Calculated properties

At the r²SCAN level, Pd$_7$W (I4/mmm) shows a total magnetic moment per atom of 0.0 μ_B/atom.
At the r²SCAN level, FeNbGe (P$\bar{6}$2m) shows a modulus of rigidity (G) of 86 GPa and a Young's modulus (Y) of 221 GPa.
According to r²SCAN, Ca3UN4 (I4/mmm) has a ΔH$_f$ of -1.5 eV/atom.
According to r²SCAN, TiDyGe (P4/nmm) has a ΔH$_f$ of -0.8 eV/atom.
According to HSEsol, SnIn$_2$CdAs$_4$ (I$\bar{4}$2m) has a calculated minimum direct energy gap of 0.32 eV, a calculated band gap including spin-orbit coupling of 0.22 eV, a theoretical density of 5.72 g/cm3 and an energy above the convex hull of competing phases of 1 meV per atom.
At the r2SCAN+rVV10 level, the (221) surface of ZrRh3B (Pm-3m) shows a vacuum work function of 4.5 eV.
According to r2SCAN+U, CrRbF$_4$ (P4/mbm) has a maximum atomic magnetic moment μ$_{max}$ of 2.37 μ_B, a saturation magnetization of 0.00 T and an energy gain of the FM state over the most stable alternative spin configuration of -10 meV per magnetic atom.
At the r²SCAN level, Ni$_7$Co$_2$ (P$\bar{3}$1m) shows a calculated band-gap energy of 0.0 eV.